Calculated properties

Formula & Space group & System & Method & Result & lab value \\
\hline
tetragonal Hg$_{2}$GeSnBi$_{4}$ & I$\bar{4}$, tetragonal & - & r²SCAN & crystal density 8.057 g/cm3; mean NN distance 2.828 Å; unit cell dimension a 6.710 Å; lattice parameter c 13.08 Å; average Sn-site bond length (4 nearest neighbors) 2.939 Å & - \\
triclinic AlTeSe & P1, triclinic & - & PBEsol & crystal density 5.354 g/cm3; mean NN distance 2.563 Å; unit cell dimension a 3.774 Å; b-axis length 5.543 Å; lattice parameter c 7.242 Å; average Al-site bond length (8 nearest neighbors) 2.948 Å & - \\
cubic TiNbMo$_{4}$ & F$\bar{4}$3m, cubic & - & r²SCAN & crystal density 8.570 g/cm3; mean NN distance 2.769 Å; unit cell dimension a 7.408 Å; average Mo-site bond length (6 nearest neighbors) 2.619 Å & - \\
trigonal BeCd$_{2}$Te$_{3}$ & P3m1, trigonal & - & r²SCAN & crystal density 5.515 g/cm3; mean NN distance 2.644 Å; unit cell dimension a 4.413 Å; lattice parameter c 11.01 Å; average Cd-site bond length (4 nearest neighbors) 2.794 Å & - \\
CuAgZnSiTe4 & I-4 & - & HSE06 & crystal density 5.647 g/cm3; mean NN distance 2.596 Å; unit cell dimension a 6.078 Å; lattice parameter c 12.34 Å; avg. distance from Cu to its 4 NNs 2.589 Å; avg. distance from Ag to its 4 NNs 2.754 Å & - \\
Sc2HfN3 & Immm & - & r²SCAN & crystal density 7.533 g/cm3; mean NN distance 2.238 Å; unit cell dimension a 3.187 Å; b-axis length 4.491 Å; lattice parameter c 9.563 Å; average Hf-site bond length (6 nearest neighbors) 2.235 Å & - \\
Mg4Te2SSe & Pmm2 & - & r²SCAN & crystal density 3.341 g/cm3; mean NN distance 2.589 Å; unit cell dimension a 4.346 Å; b-axis length 8.703 Å; lattice parameter c 6.089 Å; avg. distance from S to its 4 NNs 2.508 Å & - \\
monoclinic Ba$_{2}$Nb$_{2}$O$_{7}$ & C2/m, monoclinic & - & r²SCAN & crystal density 4.234 g/cm3; mean NN distance 1.992 Å; unit cell dimension a 8.000 Å; b-axis length 10.50 Å; lattice parameter c 5.455 Å; interaxial angle β in the conventional cell 101.4 ° & - \\
tetragonal V$_{2}$CrMo$_{2}$ & I4mm, tetragonal & - & r²SCAN & crystal density 8.360 g/cm3; mean NN distance 2.597 Å; avg. distance from Cr to its 8 NNs 2.582 Å; avg. distance from Mo to its 8 NNs 2.621 Å & - \\
tetragonal TiIr & P4/mmm, tetragonal & - & r²SCAN & crystal density 13.36 g/cm3; mean NN distance 2.703 Å; unit cell dimension a 2.933 Å; lattice parameter c 3.469 Å; average Ir-site bond length (12 nearest neighbors) 2.780 Å & a = 2.915, c = 3.468 Å (tetragonally distorted CsCl type) \\
tetragonal MoVAl$_{6}$ & P4/mmm, tetragonal & - & r²SCAN & crystal density 4.372 g/cm3; mean NN distance 2.661 Å; unit cell dimension a 3.764 Å; lattice parameter c 8.280 Å; average Mo-site bond length (12 nearest neighbors) 2.770 Å & - \\
TaAgCo4 & F-43m & - & PBEsol & crystal density 11.96 g/cm3; mean NN distance 2.477 Å; unit cell dimension a 6.628 Å; average Ag-site bond length (16 nearest neighbors) 2.778 Å & - \\
monoclinic K$_{2}$PbI$_{4}$ & C2/m, monoclinic & - & HSE06 & crystal density 4.153 g/cm3; mean NN distance 3.347 Å; unit cell dimension a 15.92 Å; b-axis length 4.668 Å; lattice parameter c 9.994 Å; interaxial angle β in the conventional cell 121.4 ° & - \\
tetragonal CdMgZn$_{2}$Te$_{4}$ & I$\bar{4}$, tetragonal & - & r²SCAN & crystal density 5.139 g/cm3; mean NN distance 2.695 Å; unit cell dimension a 6.336 Å; lattice parameter c 12.52 Å; average Mg-site bond length (4 nearest neighbors) 2.794 Å & - \\
Se & P3221 & - & HSE06+D3 & crystal density 4.210 g/cm3; mean NN distance 2.333 Å; unit cell dimension a 8.187 Å; lattice parameter c 4.829 Å; average Se-site bond length (2 nearest neighbors) 2.333 Å & Se (phase not stated): density 4.79 g/cm³ (one of several solid forms) \\
trigonal TiRu$_{2}$CN$_{2}$ & P$\bar{3}$m1, trigonal & - & r²SCAN & crystal density 8.103 g/cm3; mean NN distance 2.090 Å; unit cell dimension a 3.158 Å; lattice parameter c 6.880 Å; average Ru-site bond length (6 nearest neighbors) 2.185 Å & - \\
Mg2Sn4Bi3As & Cm & - & PBEsol & crystal density 7.463 g/cm3; mean NN distance 2.952 Å; unit cell dimension a 17.12 Å; b-axis length 4.699 Å; lattice parameter c 6.783 Å; interaxial angle β in the conventional cell 92.15 ° & - \\
tetragonal NaHgBiS$_{4}$ & I$\bar{4}$, tetragonal & - & r²SCAN & crystal density 4.393 g/cm3; mean NN distance 2.523 Å; unit cell dimension a 6.577 Å; lattice parameter c 9.803 Å; average Bi-site bond length (4 nearest neighbors) 2.465 Å & - \\
hR24-WB$_{3}$ & - & - & r²SCAN & crystal density 9.824 g/cm3; mean NN distance 1.870 Å; unit cell dimension a 5.197 Å; lattice parameter c 9.378 Å; average W-site bond length (12 nearest neighbors) 2.335 Å & - \\
trigonal LiLaYC$_{3}$O$_{9}$F & P3m1, trigonal & - & r²SCAN & crystal density 4.045 g/cm3; mean NN distance 1.512 Å; unit cell dimension a 4.978 Å; lattice parameter c 8.298 Å; avg. distance from La to its 10 NNs 2.562 Å; avg. distance from Y to its 10 NNs 2.483 Å & - \\
rhombohedral MnNi$_{2}$Zn$_{4}$ & R$\bar{3}$m, rhombohedral & - & r²SCAN & crystal density 8.018 g/cm3; mean NN distance 2.466 Å; unit cell dimension a 4.132 Å; lattice parameter c 18.23 Å; average Ni-site bond length (14 nearest neighbors) 2.713 Å & - \\
orthorhombic InAsO$_{4}$ & C222$_{1}$, orthorhombic & - & r²SCAN & crystal density 4.747 g/cm3; mean NN distance 1.753 Å; unit cell dimension a 6.028 Å; b-axis length 7.405 Å; lattice parameter c 7.955 Å; avg. distance from In to its 4 NNs 2.072 Å & - \\
orthorhombic HfTa$_{3}$N$_{4}$ & Pmmm, orthorhombic & - & r²SCAN & crystal density 14.86 g/cm3; mean NN distance 2.212 Å; unit cell dimension a 3.112 Å; b-axis length 4.424 Å; lattice parameter c 6.307 Å; average Ta-site bond length (6 nearest neighbors) 2.214 Å & - \\
orthorhombic Ru$_{2}$CuAl$_{3}$ & Cmmm, orthorhombic & - & r²SCAN & crystal density 7.315 g/cm3; mean NN distance 2.537 Å; unit cell dimension a 4.129 Å; b-axis length 12.51 Å; lattice parameter c 3.047 Å; average Cu-site bond length (14 nearest neighbors) 2.745 Å & - \\
Ba3Ga3Ge2SbO14 & P321 & - & HSE06 & crystal density 5.485 g/cm3; mean NN distance 1.912 Å; unit cell dimension a 8.633 Å; lattice parameter c 5.216 Å; average Ba-site bond length (8 nearest neighbors) 2.802 Å & - \\
BaCo2O6 & P-31m & - & r²SCAN & crystal density 4.916 g/cm3; mean NN distance 1.916 Å; unit cell dimension a 4.873 Å; lattice parameter c 5.767 Å; avg. distance from Co to its 6 NNs 1.824 Å & - \\
monoclinic Y$_{10}$PN & P2/m, monoclinic & - & PBEsol & crystal density 4.673 g/cm3; mean NN distance 2.985 Å; unit cell dimension a 6.288 Å; b-axis length 3.574 Å; lattice parameter c 14.92 Å; interaxial angle β in the conventional cell 98.30 ° & - \\
hexagonal Nb$_{2}$CuAg$_{3}$ & P$\bar{6}$m2, hexagonal & - & r²SCAN & crystal density 9.744 g/cm3; mean NN distance 2.638 Å; unit cell dimension a 4.595 Å; lattice parameter c 5.340 Å; avg. distance from Cu to its 11 NNs 2.822 Å; avg. distance from Ag to its 11 NNs 2.831 Å & - \\
L12 Pt3In & Pm-3m & +3.6% uniaxial strain along [001] & r²SCAN & crystal density 17.79 g/cm3; mean NN distance 2.803 Å; smallest first-neighbour distance of indium 2.803 Å; largest In–ligand distance in the first coordination shell 2.873 Å; mean strain normal to the load axis -1.256 % & unstrained Pt3In (yixunite, Pm-3m): density 18.33 g/cm³ \\
monoclinic Ge$_{6}$S$_{5}$Se & C2/m, monoclinic & - & r²SCAN & crystal density 4.620 g/cm3; mean NN distance 2.622 Å; unit cell dimension a 6.645 Å; b-axis length 11.61 Å; lattice parameter c 6.675 Å; interaxial angle β in the conventional cell 109.5 ° & - \\
trigonal Cd$_{5}$PbSe$_{4}$Te$_{2}$ & P3m1, trigonal & - & r²SCAN & crystal density 5.689 g/cm3; mean NN distance 2.726 Å; unit cell dimension a 4.472 Å; lattice parameter c 22.59 Å; average Pb-site bond length (4 nearest neighbors) 2.954 Å & - \\
trigonal NaLi$_{2}$LaBi$_{2}$ & P$\bar{3}$m1, trigonal & - & r²SCAN & crystal density 6.345 g/cm3; mean NN distance 2.988 Å; unit cell dimension a 4.813 Å; lattice parameter c 7.745 Å; average Bi-site bond length (10 nearest neighbors) 3.209 Å & - \\